Simulation summary

[r2SCAN+rVV10] Al1 Ba2 P1 Si1 (#11): elastic constant C44 = 21.0 GPa, elastic constant C55 = 13.8 GPa, elastic constant C66 = 14.3 GPa, elastic constant C15 = -3.6 GPa, elastic constant C25 = -2.6 GPa, elastic constant C35 = 6.6 GPa
[r2SCAN+U] Mg1 Mn1 O6 Ta1 (#102): density of states at the Fermi level with spin-orbit coupling = 0.33 per eV per atom
[DFT-r2SCAN] CrMnFe (I4mm): CIE L* = 78, a* (CIELAB colour) = 1, CIELAB b* (+ yellow, − blue) = 0.00, chroma in the CIE L*a*b* colour space = 1
[DFT-r2SCAN] Cs2Au2Cd3 (C2/m): calculated band gap = 0.00 eV
[r2SCAN+rVV10] Ca2 Ni1 Si1 (#160): interband ε_2 at 3 eV = 4.0, interband ε_2 at 5 eV = 3.7
[DFT-r2SCAN] Ge3 Pt4 Sr2 Zn1 (#115): per-atom electron population of the occupied Pt(5d) states = 9.1, mean energy of the filled platinum 5d states measured from the Fermi level = -3.61 eV, per-atom electron population of the occupied Zn(3d) states = 10, mean energy of the filled zinc 3d states measured from the Fermi level = -7.49 eV, per-atom electron population of the occupied Ge(4s) states = 1.6, mean energy of the filled germanium 4s states measured from the Fermi level = -9.09 eV
[DFT-r2SCAN] Ca1 Ga6 Mg6 (#71): elastic constant C44 = 19.0 GPa, elastic constant C55 = 21.0 GPa, elastic constant C66 = 26.7 GPa
[DFT-r2SCAN] WFe4Rh (F-43m): d_NN(Fe–Fe) = 2.35 Å, d_NN(W–Fe) = 2.77 Å, d_NN(Fe–Rh) = 2.78 Å